Simulation summary

Task: estimate the PBEsol+SOC result for Cr replacing Si (site 1 of 2) in silicon diselenide (space group P2<sub>1</sub>/c, No. 14) (site fraction 1/8).
Answer: total magnetization of the cell 2.001 μB, maximum site-projected spin moment 2.059 μB and largest absolute orbital contribution to an atom's magnetic moment 0.006 μB

Q: What does MS2 give for a neutral vacancy on the O sublattice (site 2 of 4) in CSiO<sub>4</sub> (space group P2<sub>1</sub>, No. 4) (24-atom supercell, referenced to the pure elements) (remark: doubtful: it includes the strain energy of another functional's geometry)?
A: The E<sub>form</sub> is 4.44 eV.

Q: What does HSE give for the (010) face of Sn<sub>2</sub>InAu<sub>4</sub> (space group Pbam, No. 55) (d<sub>slab</sub> = 15.6 Å) (remark: doubtful: it includes the strain energy of another functional's geometry)?
A: The surface energy σ is 0.58 J m-2.

Task: estimate the HISS result for the (11-20) face of sodium peroxide (space group P6<sub>3</sub>/mmc, No. 194) (d<sub>slab</sub> = 9.2 Å).
Answer: computed E<sub>g</sub> (direct) 3.835 eV

Q: What does LDA give for the (101) face of RuTa<sub>2</sub> (space group P4/mmm, No. 123) (d<sub>slab</sub> = 12.1 Å) (remark: doubtful: it includes the strain energy of another functional's geometry)?
A: The surface energy σ is 3.20 J m-2.

Q: What does TASK give for Al<sub>2</sub>SSe<sub>2</sub> (space group Cm, No. 8)?
A: The computed electronic band gap is 3.68 eV.

Q: What does sX-LDA give for MgHgSe2 (space group Cm)?
A: The computed electronic band gap is 1.26 eV.

Task: estimate the GGA-PBEsol result for Pb3Mg2Se2Te3 (space group Immm).
Answer: cell volume per atom 28.6 Å3/atom

Q: What does r²SCAN give for Co3Cu4Al (space group P3m1)?
A: The average DOS within approximately ±0.4 eV of the Fermi level is 0.515 states/eV per atom, the spin polarization around the Fermi energy is -45.64 % and the maximum site-projected spin moment is 1.924 μB.

Task: estimate the GGA-PBEsol result for the (110) surface of HfFeRhAl (space group F-43m) (6.5 Å film).
Answer: magnetization M 0.23 μB/atom

Task: estimate the r²SCAN result for the (10-10) surface of CaSnN2 (space group R-3m) (9.5 Å film).
Answer: ionization energy 4.74 eV

Task: estimate the AM05 result for the (010) surface of Au4CuGa (space group Cmmm) (10.9 Å film) (remark: doubtful: it includes the strain energy of another functional's geometry).
Answer: surface energy σ 1.21 J m-2

Q: What does GGA-PBEsol give for a (001)-cut slab of HfGe (thickness ≈ 10 Å, Si substituted for the outermost Ge)?
A: The average nearest-neighbour interatomic distance is 2.602 angstrom, the vertical distance between the top and bottom atoms is 7.815 angstrom and the distance from a substituted site to the nearest host atom in the film is 2.517 angstrom.

Task: estimate the r2SCAN+rVV10 result for a neutral Ni antisite on the Co site in NiCo<sub>2</sub>Rb<sub>2</sub>S<sub>4</sub> (space group Fmmm, No. 69) (36 atoms per supercell).
Answer: computed largest spacing between adjacent energy levels near the Fermi level 0.541 eV and computed energy separation between the highest filled and lowest empty states 0.541 eV

Q: What does HSE give for As replacing Al in silver aluminum oxide (space group P6<sub>3</sub>/mmc, No. 194) (site fraction 1/8)?
A: The computed largest spacing between adjacent energy levels near the Fermi level is 1.103 eV and the computed energy separation between the highest filled and lowest empty states is 1.103 eV.
Experiment gives undoped AgAlO2 (β, cristobalite type) a band gap of 2.83 eV.

Q: What does AM05 give for the (100) face of In<sub>2</sub>CuAsSe<sub>2</sub> (space group I-4m2, No. 119) (d<sub>slab</sub> = 4.2 Å)?
A: The ionization energy is 4.71 eV.

Q: What does r²SCAN give for Ti substituting for Zr (5-fold site) in Zr4N3 (space group P-1) (1 in 16)?
A: The average DOS within approximately ±0.4 eV of the Fermi level is 0.372 states/eV per atom.

Task: estimate the r2SCAN-L result for Ga<sub>4</sub>N<sub>2</sub>PAs (space group Cm, No. 8).
Answer: average DOS within approximately ±0.2 eV of the Fermi level 0.096 states/eV per atom

Q: What does GGA-PBEsol give for Au substituting for Pd in B19 TiPd (space group Pmma) (1 in 16)?
A: The average DOS within approximately ±0.4 eV of the Fermi level is 1.168 states/eV per atom.

Task: estimate the HSE result for BaIn6Al2 (space group P4/mmm).
Answer: formation energy -0.12 eV atom⁻¹

Q: What does MS-B86bl give for a neutral Se antisite on the S site (site 1 of 4) in ordered SnS<sub>1.5</sub>Se<sub>0.25</sub>Te<sub>0.25</sub> (space group Cm, No. 8) (24 atoms per supercell)?
A: The computed largest spacing between adjacent energy levels near the Fermi level is 0.516 eV and the computed energy separation between the highest filled and lowest empty states is 0.516 eV.

Q: What does r²SCAN give for Bi substituting for Pt in L12 Pt3In (space group Pm-3m) (8.33% Bi)?
A: The a is 4.075 angstrom, the average distance from the dopant site to its 12 nearest neighbors is 2.938 angstrom and the lattice volume change on a per-atom basis is 4.559 %.

Task: estimate the r²SCAN result for the (11-20) surface of Mo2Ru4CuAl (space group R-3m) (10.6 Å film).
Answer: surface energy σ 2.72 J m-2

Task: estimate the HSE result for the (110) face of Al<sub>2</sub>InNi<sub>3</sub> (space group P4/mmm, No. 123) (d<sub>slab</sub> = 4.1 Å).
Answer: average DOS within approximately ±0.2 eV of the Fermi level 0.545 states/eV per atom